Simulation summary

Calculations on the (100) ordered Mg0.4Zn0.6S0.8Se0.2 surface (I-4m2) (thickness t = 3.9 Å) with HSE06 yield a calculated band gap of 3.80 eV. Calculations on the (010) VHfO4 surface (P2/c) (thickness t = 10.2 Å) with r²SCAN yield an electron affinity of 5.51 eV.